Computed values

| Formula | Case | Theory | Remark | Result |
|---|---|---|---|---|
| Si | complex formed by an interstitial N atom and substitutional Sn (N_i–Sn_Si), charge +1, Cs symmetry, atom: the defect's N, with 3 Si as neighbours | r²SCAN | the structure may be metastable in r2SCAN | on-site force constant (stiffest axis, with all other atoms held) 36.6 eV/Å²; on-site force constant (middle axis, with all other atoms held) 24.6 eV/Å²; on-site force constant (softest axis, with all other atoms held) 3.58 eV/Å² |
| a-InGaZnO4 | O atom (neighbours Zn at 1.87 Å (which has 4 O), Zn at 1.97 Å (5 O), In at 2.04 Å (6 O)), defect-free, quenched sample 7, 1 eV broadening, energy scale calibrated to ZnO's measured peak | LAK with a full core hole on r2SCAN geometries | such values missed their lab check; a learned potential made the glass | onset of the O K-edge absorption (where the cross-section reaches 0.25 Mb) 531.49 eV; centroid of the O K-edge absorption (over 528 to 548 eV) 538.42 eV; peak energy of the O K-edge absorption (1st of 4 peaks) 533.5 eV; peak energy of the O K-edge absorption (2nd of 4 peaks) 535.6 eV; peak energy of the O K-edge absorption (3rd of 4 peaks) 537.6 eV; peak energy of the O K-edge absorption (4th of 4 peaks) 543.0 eV |